{"compound": "β-Si₃N₄(0001) slab terminated by 6.0 NH₂ and 6.0 NH per square nanometer of surface", "system": "surface N atom (bonded to 2 H, and to Si of the adsorbate; accepting an H bond from N, donating an H bond to N; 0.9 Å above the adsorbate-free surface's top heavy atom) beside reacted SiCl2 (turned into Cl2H2NSi (with NH2 from the slab, on Si)), coverage 0.67 per nm²", "method": "PBEsol ΔSCF on r²SCAN+rVV10 geometries", "remark": "its lab check passed, but had no case like this; other products may be lower", "N 1s XPS binding energy referred to the vacuum level of the surface before adsorption and calibrated to a single measured peak [eV]": 402.55, "N 1s CLS relative to the substrate component [eV]": 2.00}